With DFT (PBE), we obtain for Ba2PbZr2TiO9 in P3m1 (remark: doubtful: the cell and its end members may not have kept one structure) an energy of mixing ΔE_mix (reference states: Pb3Zr2TiO9 and Ba3Zr2TiO9, both in space group P3m1) of 4.698 meV per atom.